Computed values

compound & space group & case & functional & remark & ΔE_sub [eV] \\
\hline
chalcopyrite magnesium silicon arsenide & I-42d, #122 & Ge on the As site (Ge_As), 1-in-16 replacement & optB88-vdW & doubtful: it includes the strain energy of another functional's geometry & 1.4 \\